crystal, case, functional, remark, result
"bare CoSi2(111), ending in a Si-Co-Si trilayer", "N atom (bonded to 2 C and Ta; N-C 1.46 Å, N-Ta 2.04 Å; one of 3 alike) of intact adsorbed Ta(NMe2)5, coverage 0.91 per nm²", r²SCAN on r²SCAN+rVV10 geometries, "at best metastable, as a reacted form is lower", ground-state Bader charge of N -1.24 e; max–min spread in initial-state N 1s chemical shifts among like atoms 0.33 eV
amorphous oxide with a metal composition of In:Ga:Zn = 1:1:2, "O atom (neighbours Zn at 1.96 Å (which has 3 O), Zn at 2.02 Å (4 O), In at 2.19 Å (6 O), Ga at 2.23 Å (6 O), In at 2.37 Å (4 O); 3.15 Å from the defect) at an O vacancy holding one H (charge 0; as H on metal; the missing O was bonded to 2 Ga and 1 Zn; nearest metals In at 1.9 Å, Zn at 2.2 Å, Ga at 2.7 Å, In at 3.0 Å and Ga at 3.1 Å)", r2SCAN meta-GGA, a learned potential made the glass; it may ionize in a larger cell; this form is never the stable one in HSE06, s contribution to the local spin moment in the PAW sphere 0.011 electrons; p-orbital spin population in the atom's PAW sphere 0.087 electrons